Calculated properties

[r2SCAN] Al3O3N in Pnma: electrons per atom (filled shells, Al 3p) = 0.7, band centre from the valence band top (filled shells, Al 3p) = -4.33 eV, electrons per atom (filled shells, O 2p) = 5.2, band centre from the valence band top (filled shells, O 2p) = -4.19 eV, electrons per atom (filled shells, N 2p) = 4.7, band centre from the valence band top (filled shells, N 2p) = -1.45 eV
[r2SCAN] La2Sc2Ga2O in I4/mmm: electrons per atom (filled shells, La 5d) = 2.0, band centre from the Fermi level (filled shells, La 5d) = -1.83 eV, electrons per atom (filled shells, La 4f) = 0.1, band centre from the Fermi level (filled shells, La 4f) = -1.37 eV, electrons per atom (filled shells, Sc 3d) = 1.6, band centre from the Fermi level (filled shells, Sc 3d) = -2.35 eV
[r2SCAN] Rh4PdIn5 in P4/mmm: electrons per atom (filled shells, Rh 4d) = 8.5, band centre from the Fermi level (filled shells, Rh 4d) = -2.52 eV, electrons per atom (filled shells, Pd 4d) = 9.4, band centre from the Fermi level (filled shells, Pd 4d) = -3.42 eV, electrons per atom (filled shells, In 5s) = 0.9, band centre from the Fermi level (filled shells, In 5s) = -7.02 eV
[r2SCAN] HgNi2S3 in P-3m1: electrons per atom (filled shells, Hg 5d) = 10, band centre from the Fermi level (filled shells, Hg 5d) = -7.08 eV, electrons per atom (filled shells, Ni 3d) = 8.6, band centre from the Fermi level (filled shells, Ni 3d) = -2.58 eV, electrons per atom (filled shells, S 3p) = 4.6, band centre from the Fermi level (filled shells, S 3p) = -4.04 eV
[r2SCAN+rVV10] C13H10ClNO2 in P1: electrons per atom (filled shells, C 2p) = 2.7, band centre from the valence band top (filled shells, C 2p) = -5.35 eV, electrons per atom (filled shells, H 1s) = 0.7, band centre from the valence band top (filled shells, H 1s) = -5.81 eV, electrons per atom (filled shells, O 2p) = 4.6, band centre from the valence band top (filled shells, O 2p) = -3.54 eV
[r2SCAN] Mn2PtSb6 in P-31m: electrons per atom (filled shells, Mn 3d) = 5.6, band centre from the Fermi level (filled shells, Mn 3d) = -3.06 eV, electrons per atom (filled shells, Pt 5d) = 9.0, band centre from the Fermi level (filled shells, Pt 5d) = -3.92 eV, electrons per atom (filled shells, Sb 5s) = 1.8, band centre from the Fermi level (filled shells, Sb 5s) = -9.41 eV
[r2SCAN] Ca11AlP9 in Iba2: electrons per atom (filled shells, Al 3p) = 2.0, electrons per atom (filled shells, P 3p) = 4.7, band centre from the valence band top (filled shells, P 3p) = -1.69 eV
[r2SCAN+rVV10] Cs2BiTe3 in Cmcm: electrons per atom (filled shells, Cs 5p) = 6.0, band centre from the Fermi level (filled shells, Cs 5p) = -9.42 eV, electrons per atom (filled shells, Bi 6s) = 2.0, band centre from the Fermi level (filled shells, Bi 6s) = -11.38 eV, electrons per atom (filled shells, Bi 6p) = 2.6, electrons per atom (filled shells, Te 5s) = 1.9